- Rb3CsSe2 in #115, keeping the CsRb3S2 lattice: SevenNet-l3i5 (machine-learned potential) lowest Γ-point phonon frequency excluding acoustic modes (imaginary reported as negative) 46.25 cm^-1
- GaIn3N4 in #215: PET-OMAD-S (machine-learned potential) incompressibility 141 GPa